Computed values

We ran PBEsol+DMFT on trigonal ordered Hf0.5Zr0.25Ti0.25N [P3m1] and found that its largest lasting moment of a d shell in the paramagnet is 0.055 μB and its largest instantaneous moment of a d shell is 1.398 μB.
When a silicon-for-germanium substitution in tetragonal AlCoGe [P4/nmm] (1/8 substitution) is calculated with PBEsol+DMFT, the largest lasting moment of a d shell in the paramagnet is 0.264 μB and the largest instantaneous moment of a d shell is 1.352 μB.